First-principles data

Q: What does r2SCAN+rVV10 + harmonic transition-state theory on rescaled rev-vdW-DF2 geometries and vibrations give for inward migration of atomic fluorine at the (0001) surface of titanium (1.9 F atoms/nm², from its most stable site on the surface to that up to 2.15 Å deep) (remark: not checked against measurements; magnetic, but relaxed without spin)?
A: The log₁₀[k(200 °C)/s⁻¹] is -16.9, the log₁₀[k(300 °C)/s⁻¹] is -11.7 and the log₁₀[k(400 °C)/s⁻¹] is -8.1.

Q: What does BEEF-vdW + harmonic transition-state theory on rescaled rev-vdW-DF2 geometries and vibrations give for F migration toward the interior of CoSi₂ at its Co/Si-terminated (110) facet (the most weakly bound atom of an adsorbed layer of 9.9 F atoms/nm² (8 per cell), with the others left on the surface, from its most stable site up to 2.15 Å deep to that 2.15 to 4.3 Å deep) (remark: not checked against measurements; the shallow and deep sites lie at nearly one depth; the layer reconstructs the surface, and other reconstructions may be lower)?
A: The log₁₀[k(200 °C)/s⁻¹] is 6.8, the log₁₀[k(300 °C)/s⁻¹] is 7.8 and the log₁₀[k(400 °C)/s⁻¹] is 8.6.

Task: estimate the transition-state theory on r2SCAN+rVV10 result for the reaction Si-O + NH3 → Si-NH2 + H-O of one molecule with one Si-O bond in glassy HfSiO₄ (at one 1.59 Å bond picked as typical, with the attacked Si bonded to 4 O, and the leaving O to 1 Si and 1 Hf at an angle of 157° to the bond) (remark: not checked against measurements; a learned potential made the glass; other bonds change too; may be several orders of magnitude too high; the search is unsure in glasses with a metal; includes the molecule's move from another atom, where it may react more easily; the attacked bond doesn't fully break; a higher saddle may lie on the way; no tunnelling or back reaction).
Answer: log₁₀ k (k in s⁻¹, from the reactant complex, 25 °C) -40.6

Task: estimate the RPBE + harmonic transition-state theory on rescaled rev-vdW-DF2 geometries and vibrations result for H diffusion into the Al-terminated Al₃Ti(110) surface (1.4 H atoms/nm², from its most stable site up to 2.15 Å deep to that 2.15 to 5 Å deep, no tunneling) (remark: not checked against measurements).
Answer: log₁₀[k(200 °C)/s⁻¹] 11.0, log₁₀[k(300 °C)/s⁻¹] 11.3 and log₁₀[k(400 °C)/s⁻¹] 11.6

Q: What does transition-state theory on r2SCAN+rVV10 give for the reaction Si-O + NH3 → Si-NH2 + H-O of one molecule with one Si-O bond in glassy Y₂Si₂O₇ (at one 1.64 Å bond picked as typical, with the attacked Si bonded to 4 O, and the leaving O to 2 Si and 1 Y at angles of 101° and 121° to the bond) (remark: not checked against measurements; a learned potential made the glass; other bonds change too; the search is unsure in glasses with a metal; the highest of 2 saddles; rough, as the saddle's unstable mode wasn't resolved; no tunnelling or back reaction)?
A: The log₁₀ k (k in s⁻¹, from the reactant complex, 400 °C) is 11.5 and the log₁₀ k (k in s⁻¹, from the reactant complex, 900 °C) is 12.2.

Task: estimate the transition-state theory on r2SCAN+rVV10 result for the reaction Si-O + H2S → Si-SH + H-O of one molecule with one Si-O bond in a-SiO₂ (1 OH per 6 Si, Si₃₆O₇₅H₆ supercell) (at one 1.63 Å bond picked for a low transition state, with the attacked Si bonded to 4 O, and the leaving O to 2 Si at an angle of 136° to the bond) (remark: not checked against measurements; the glass is a bond-switching model; may be several orders of magnitude too high; no tunnelling or back reaction).
Answer: log₁₀ k (k in s⁻¹, from the reactant complex, 25 °C) -9.2 and log₁₀ k_eff (effective rate per bond in s⁻¹, equilibrium with 1 bar gas, 25 °C) -11.0

Task: estimate the BEEF-vdW + harmonic transition-state theory on rescaled rev-vdW-DF2 geometries and vibrations result for outward diffusion of B at the Al-terminated NiAl(100) surface (1.5 B atoms/nm², from its most stable site 2.15 to 4.3 Å deep to that up to 2.15 Å deep) (remark: not checked against measurements; run without spin, though it may be magnetic; a lower route may have been missed).
Answer: log₁₀[k(200 °C)/s⁻¹] 10.6, log₁₀[k(300 °C)/s⁻¹] 11.0 and log₁₀[k(400 °C)/s⁻¹] 11.3

Task: estimate the transition-state theory on r2SCAN+rVV10 result for the reaction Si-Si + NH3 → Si-NH2 + H-Si of one molecule with one Si-Si bond in amorphous SiOₓ with x = 1.75 (modelled as Si40O70) (at one 2.37 Å bond picked for a low transition state, with the attacked Si bonded to 2 O and 2 Si, and the leaving Si to 3 O and 1 Si at angles of 103°, 112° and 117° to the bond) (remark: not checked against measurements; the glass is a bond-switching model; other bonds change too; may be several orders of magnitude too high; no tunnelling or back reaction).
Answer: log₁₀ k (k in s⁻¹, from the reactant complex, 25 °C) -27.3 and log₁₀ k_eff (effective rate per bond in s⁻¹, equilibrium with 1 bar gas, 25 °C) -29.3

Q: What does transition-state theory on r2SCAN+rVV10 give for the reaction Si-O + HF → Si-F + H-O of one molecule with one Si-O bond in glassy CaMgSi₂O₆ (at one 1.62 Å bond picked for a low transition state, with the attacked Si bonded to 4 O, and the leaving O to 1 Si and 2 Mg at angles of 110° and 120° to the bond) (remark: not checked against measurements; a learned potential made the glass; other bonds change too; the search is unsure in glasses with a metal; the highest of 2 saddles; includes the molecule's move from another atom, where it may react more easily; the attacked bond doesn't fully break; no tunnelling or back reaction)?
A: The log₁₀ k (k in s⁻¹, from the reactant complex, 400 °C) is 12.5 and the log₁₀ k (k in s⁻¹, from the reactant complex, 900 °C) is 12.9.

Task: estimate the rev-vdW-DF2 + harmonic transition-state theory result for inward diffusion of N at the Co/Si-terminated CoSi(100) surface (1.3 N atoms/nm², from its most stable site up to 2.15 Å deep to that 2.15 to 4.3 Å deep) (remark: not checked against measurements; a lower route may have been missed).
Answer: log₁₀[k(200 °C)/s⁻¹] -4.7, log₁₀[k(300 °C)/s⁻¹] -1.6 and log₁₀[k(400 °C)/s⁻¹] 0.6

Task: estimate the BEEF-vdW + harmonic transition-state theory on rescaled rev-vdW-DF2 geometries and vibrations result for inward migration of atomic fluorine at the (111) surface of iridium (1.7 F atoms/nm², from its most stable site on the surface to that 2.15 to 4.3 Å deep) (remark: not checked against measurements; the saddle leads to a state with a displaced host atom).
Answer: log₁₀[k(200 °C)/s⁻¹] -56.0, log₁₀[k(300 °C)/s⁻¹] -44.1 and log₁₀[k(400 °C)/s⁻¹] -35.7

Q: What does r2SCAN+rVV10 + harmonic transition-state theory on rescaled rev-vdW-DF2 geometries and vibrations give for inward migration of atomic fluorine at the (111) surface of molybdenum (the most weakly bound atom of an adsorbed layer of 5.8 F atoms/nm² (3 per cell), with the others left on the surface, from its most stable site on the surface to that up to 2.15 Å deep) (remark: not checked against measurements; metastable, as a structure with another adatom moved lies lower; a lower route may have been missed)?
A: The log₁₀[k(200 °C)/s⁻¹] is -50.9, the log₁₀[k(300 °C)/s⁻¹] is -39.8 and the log₁₀[k(400 °C)/s⁻¹] is -32.1.

Q: What does transition-state theory on r2SCAN+rVV10 give for the reaction Sn-O + H2O → Sn-OH + H-O of one molecule with one Sn-O bond in glassy SnO₂ (at one 2.22 Å bond picked as typical, with the attacked Sn bonded to 7 O, and the leaving O to 3 Sn at angles of 113° and 139° to the bond) (remark: not checked against measurements; a learned potential made the glass; other bonds change too; the search is unsure in glasses with a metal; the attacked bond doesn't fully break; no tunnelling or back reaction)?
A: The log₁₀ k (k in s⁻¹, from the reactant complex, 400 °C) is 3.1, the log₁₀ k_eff (effective rate per bond in s⁻¹, equilibrium with 1 bar gas, 400 °C) is -10.8, the log₁₀ k (k in s⁻¹, from the reactant complex, 900 °C) is 7.6 and the log₁₀ k_eff (effective rate per bond in s⁻¹, equilibrium with 1 bar gas, 900 °C) is -4.1.

Q: What does transition-state theory on r2SCAN+rVV10 give for the reaction Ta-O + CH3OH → Ta-OCH3 + H-O of one molecule with one Ta-O bond in glassy Ta₂O₅ (at one 2.03 Å bond picked as typical, with the attacked Ta bonded to 6 O, and the leaving O to 3 Ta at angles of 130° and 135° to the bond) (remark: not checked against measurements; a learned potential made the glass; other bonds change too; the search is unsure in glasses with a metal; includes the molecule's move from another atom, where it may react more easily; the attacked bond doesn't fully break; no tunnelling or back reaction)?
A: The log₁₀ k (k in s⁻¹, from the reactant complex, 400 °C) is 1.4 and the log₁₀ k (k in s⁻¹, from the reactant complex, 900 °C) is 6.4.

Q: What does BEEF-vdW + harmonic transition-state theory on rescaled rev-vdW-DF2 geometries and vibrations give for inward migration of atomic hydrogen at the (111) surface of platinum (the most weakly bound atom of an adsorbed layer of 10.6 H atoms/nm² (5 per cell), with the others left on the surface, from its most stable site on the surface to that up to 2.15 Å deep, no tunneling) (remark: not checked against measurements)?
A: The log₁₀[k(200 °C)/s⁻¹] is 4.7, the log₁₀[k(300 °C)/s⁻¹] is 6.1 and the log₁₀[k(400 °C)/s⁻¹] is 7.2.

Task: estimate the r2SCAN+rVV10 + harmonic transition-state theory on rescaled rev-vdW-DF2 geometries and vibrations result for P out-diffusion at the Rh(100) surface (1.7 P atoms/nm², from its most stable site 2.15 to 4.3 Å deep to that on the surface) (remark: not checked against measurements; a host atom moved far off its site; the saddle leads to a state with a displaced host atom).
Answer: log₁₀[k(200 °C)/s⁻¹] 7.7, log₁₀[k(300 °C)/s⁻¹] 8.6 and log₁₀[k(400 °C)/s⁻¹] 9.2

Q: What does RPBE + harmonic transition-state theory on rescaled rev-vdW-DF2 geometries and vibrations give for bulkward diffusion of S at C54-phase TiSi₂(131) (Si/Ti termination) (axes a < b < c, 1.4 S atoms/nm², from its most stable site on the surface to that 2.15 to 4.3 Å deep) (remark: not checked against measurements; rough, as the saddle is mainly a motion of other atoms; the saddle leads to a state with a displaced host atom)?
A: The log₁₀[k(200 °C)/s⁻¹] is -43.0, the log₁₀[k(300 °C)/s⁻¹] is -33.3 and the log₁₀[k(400 °C)/s⁻¹] is -26.5.

Q: What does RPBE + harmonic transition-state theory on rescaled rev-vdW-DF2 geometries and vibrations give for outward F diffusion at Ti₅Si₃(0001) (Si/Ti termination) (the most weakly bound atom of an adsorbed layer of 10.4 F atoms/nm² (5 per cell), with the others left on the surface, from its most stable site 2.15 to 4.3 Å deep to that up to 2.15 Å deep) (remark: not checked against measurements)?
A: The log₁₀[k(200 °C)/s⁻¹] is 3.1, the log₁₀[k(300 °C)/s⁻¹] is 4.7 and the log₁₀[k(400 °C)/s⁻¹] is 5.9.

Task: estimate the BEEF-vdW + harmonic transition-state theory on rescaled rev-vdW-DF2 geometries and vibrations result for O out-diffusion at the Ru(10-11) surface (the most weakly bound atom of an adsorbed layer of 10.6 O atoms/nm² (7 per cell), with the others left on the surface, from its most stable site up to 2.15 Å deep to that on the surface) (remark: not checked against measurements; a host atom moved far off its site).
Answer: log₁₀[k(200 °C)/s⁻¹] 10.0, log₁₀[k(300 °C)/s⁻¹] 10.5 and log₁₀[k(400 °C)/s⁻¹] 10.9

Q: What does transition-state theory on r2SCAN+rVV10 give for the reaction In-O + H2 → In-H + H-O of one molecule with one In-O bond in glassy In₂O₃ (at one 2.11 Å bond picked as typical, with the attacked In bonded to 5 O, and the leaving O to 4 In at angles of 99°, 117° and 126° to the bond) (remark: not checked against measurements; a learned potential made the glass; other bonds change too; the search is unsure in glasses with a metal; reducing the cations instead may be far more favourable; no tunnelling or back reaction)?
A: The log₁₀ k (k in s⁻¹, from the reactant complex, 400 °C) is 11.2, the log₁₀ k_eff (effective rate per bond in s⁻¹, equilibrium with 1 bar gas, 400 °C) is -6.5, the log₁₀ k (k in s⁻¹, from the reactant complex, 900 °C) is 12.1 and the log₁₀ k_eff (effective rate per bond in s⁻¹, equilibrium with 1 bar gas, 900 °C) is -0.9.

Task: estimate the BEEF-vdW + harmonic transition-state theory on rescaled rev-vdW-DF2 geometries and vibrations result for outward diffusion of C at the Al-terminated Al3Ta(110) surface (1.4 C atoms/nm², from its most stable site 2.15 to 5 Å deep to that up to 2.15 Å deep) (remark: not checked against measurements; a whole plane shifted sideways, so it may depend on the slab's size; a lower route may have been missed).
Answer: log₁₀[k(200 °C)/s⁻¹] -9.6, log₁₀[k(300 °C)/s⁻¹] -5.6 and log₁₀[k(400 °C)/s⁻¹] -2.8

Q: What does BEEF-vdW + harmonic transition-state theory on rescaled rev-vdW-DF2 geometries and vibrations give for inward diffusion of F on Ru/Si-terminated RuSi (110) (CsCl type) (1.4 F atoms/nm², from its most stable site on the surface to that up to 2.15 Å deep) (remark: not checked against measurements; the shallow and deep sites lie at nearly one depth; rough, as the saddle is mainly a motion of other atoms; the saddle leads to a state with a displaced host atom)?
A: The log₁₀[k(200 °C)/s⁻¹] is -44.5, the log₁₀[k(300 °C)/s⁻¹] is -34.6 and the log₁₀[k(400 °C)/s⁻¹] is -27.7.

Q: What does transition-state theory on r2SCAN+rVV10 give for the reaction Si-Si + HCl → Si-Cl + H-Si of one molecule with one Si-Si bond in a-Si:H supercell of composition H₁₂Si₁₀₈ (hydrogen atomic fraction 10%) (at one 2.41 Å bond picked as typical, with the attacked Si bonded to 4 Si, and the leaving Si to 4 Si at angles of 90°, 107° and 118° to the bond) (remark: not checked against measurements; a learned potential made the glass; other bonds change too; may be several orders of magnitude too high; the highest of 2 saddles; no tunnelling or back reaction)?
A: The log₁₀ k (k in s⁻¹, from the reactant complex, 25 °C) is 10.6.

Q: What does BEEF-vdW + harmonic transition-state theory on rescaled rev-vdW-DF2 geometries and vibrations give for outward diffusion of F at the Cu(100) surface (1.7 F atoms/nm², from its most stable site 2.15 to 4.3 Å deep to that on the surface) (remark: not checked against measurements; a lower route may have been missed; the saddle leads to a state with a displaced host atom)?
A: The log₁₀[k(200 °C)/s⁻¹] is 12.8, the log₁₀[k(300 °C)/s⁻¹] is 12.8 and the log₁₀[k(400 °C)/s⁻¹] is 12.9.

Q: What does transition-state theory on r2SCAN+rVV10 give for the reaction Ti-O + H2 → Ti-H + H-O of one molecule with one Ti-O bond in amorphous SrTiO3 (at one 1.99 Å bond picked as typical, with the attacked Ti bonded to 5 O, and the leaving O to 2 Ti and 2 Sr at angles of 86°, 97° and 101° to the bond) (remark: not checked against measurements; a learned potential made the glass; other bonds change too; may be several orders of magnitude too high; the search is unsure in glasses with a metal; reducing the cations instead may be far more favourable; includes the molecule's move from another atom, where it may react more easily; rough, as the saddle's unstable mode wasn't resolved; no tunnelling or back reaction)?
A: The log₁₀ k (k in s⁻¹, from the reactant complex, 25 °C) is -7.9.

Task: estimate the transition-state theory on r2SCAN+rVV10 result for the reaction Si-O + CH3OH → Si-OCH3 + H-O of one molecule with one Si-O bond in OSG (SiCOH) with one methyl group per three Si atoms (modeled as Si₃₀C₁₀O₅₅H₃₀) (at one 1.63 Å bond picked for a low product, with the attacked Si bonded to 3 O and 1 C, and the leaving O to 2 Si at an angle of 151° to the bond) (remark: not checked against measurements; the glass is a bond-switching model; may be several orders of magnitude too high; no tunnelling or back reaction).
Answer: log₁₀ k (k in s⁻¹, from the reactant complex, 25 °C) -5.7 and log₁₀ k_eff (effective rate per bond in s⁻¹, equilibrium with 1 bar gas, 25 °C) -12.2

Q: What does transition-state theory on r2SCAN+rVV10 give for the reaction Si-O + H2S → Si-SH + H-O of one molecule with one Si-O bond in amorphous La2Si2O7 (at one 1.61 Å bond picked for a low transition state, with the attacked Si bonded to 4 O, and the leaving O to 1 Si and 2 La at angles of 99° and 109° to the bond) (remark: not checked against measurements; a learned potential made the glass; other bonds change too; the search is unsure in glasses with a metal; includes the molecule's move from another atom, where it may react more easily; the attacked bond doesn't fully break; no tunnelling or back reaction)?
A: The log₁₀ k (k in s⁻¹, from the reactant complex, 400 °C) is 9.8 and the log₁₀ k (k in s⁻¹, from the reactant complex, 900 °C) is 11.2.

Task: estimate the r2SCAN+rVV10 + harmonic transition-state theory on rescaled rev-vdW-DF2 geometries and vibrations result for inward diffusion of S at the Si-terminated PtSi(011) surface (axes b < a < c, 1.3 S atoms/nm², from its most stable site on the surface to that up to 2.37 Å deep) (remark: not checked against measurements; the saddle leads to a state with a displaced host atom).
Answer: log₁₀[k(200 °C)/s⁻¹] -35.1, log₁₀[k(300 °C)/s⁻¹] -26.9 and log₁₀[k(400 °C)/s⁻¹] -21.1

Task: estimate the RPBE + harmonic transition-state theory on rescaled rev-vdW-DF2 geometries and vibrations result for outward H diffusion at TiSi(210) (Si/Ti termination) (axes b < c < a, 1.0 H atoms/nm², from its most stable site 2.15 to 4.3 Å deep to that up to 2.15 Å deep, no tunneling) (remark: not checked against measurements).
Answer: log₁₀[k(200 °C)/s⁻¹] 6.1, log₁₀[k(300 °C)/s⁻¹] 7.4 and log₁₀[k(400 °C)/s⁻¹] 8.2

Task: estimate the RPBE + harmonic transition-state theory on rescaled rev-vdW-DF2 geometries and vibrations result for outward O diffusion at ScSi(010) (Sc-terminated) (axes c < a < b, the most weakly bound atom of an adsorbed layer of 5.2 O atoms/nm² (3 per cell), with the others left on the surface, from its most stable site 2.15 to 4.3 Å deep to that up to 2.15 Å deep) (remark: not checked against measurements; metastable, as a structure with a displaced host atom lies lower; rough, as the saddle is mainly a motion of other atoms; the saddle leads to a state with a displaced host atom).
Answer: log₁₀[k(200 °C)/s⁻¹] 6.3, log₁₀[k(300 °C)/s⁻¹] 7.5 and log₁₀[k(400 °C)/s⁻¹] 8.3

Task: estimate the BEEF-vdW + harmonic transition-state theory on rescaled rev-vdW-DF2 geometries and vibrations result for S out-diffusion at the Ta(110) surface (1.6 S atoms/nm², from its most stable site 2.15 to 4.3 Å deep to that up to 2.15 Å deep) (remark: not checked against measurements; the saddle leads to a state with a displaced host atom).
Answer: log₁₀[k(200 °C)/s⁻¹] -3.7, log₁₀[k(300 °C)/s⁻¹] -0.8 and log₁₀[k(400 °C)/s⁻¹] 1.3

Task: estimate the transition-state theory on r2SCAN+rVV10 result for the reaction Si-O + HCl → Si-Cl + H-O of one molecule with one Si-O bond in SiOCN glass (H atomic fraction 11%, model stoichiometry Si₄₀O₄₀N₁₈C₁₀H₁₄) (at one 1.62 Å bond picked for a low transition state, with the attacked Si bonded to 3 O and 1 N, and the leaving O to 2 Si at an angle of 111° to the bond) (remark: not checked against measurements; the glass is a bond-switching model; may be several orders of magnitude too high; rough, as the saddle's unstable mode wasn't resolved; the attacked bond doesn't fully break; no tunnelling or back reaction).
Answer: log₁₀ k (k in s⁻¹, from the reactant complex, 25 °C) -5.1 and log₁₀ k_eff (effective rate per bond in s⁻¹, equilibrium with 1 bar gas, 25 °C) -5.9